Calculated properties

Crystal	Case	Method	Remark	Energy relative to AbCaB CbAcB stacking [meV per unit cell]	Interlayer distance between facing atomic planes [angstrom]
antiparallel bilayer of Sb2Te3 midway between AbCaB CbAcB and AbCaB AcBaC stacking	sites lettered from the bottom, anions in capitals	optB86b-vdW	not checked against measurements; sensitive to the choice of valence shells	35.82	3.064